Computed values

| Crystal | System | Functional | Remark | Ground-state partial charge on Ru from Bader analysis [e] | Bader charge of Ru with the core hole (hole charge included) [e] | Spread of initial-state Ru 3d5/2 binding-energy shifts over like sites (maximum minus minimum) [eV] |
|---|---|---|---|---|---|---|
| Ru(0001) (clean surface) | surface Ru atom (bonded to 9 Ru, and to C of the adsorbate; level with the adsorbate-free surface's top heavy atom; one of 4 alike) beside reacted Pt(MeCp)Me3 (split into C2H6Pt (on Ru), C6H7 (on Ru) and CH3 (on Ru)), coverage 0.99 per nm² | r²SCAN on r²SCAN+rVV10 geometries | other products may be lower | 0.12 | -0.18 | 0.13 |